Calculated properties

Mo2RuIrO8 (#65), neutral Mo monovacancy, 24-atom cell, from the pure elements / GGA-PBE / defect formation energy 3.57 eV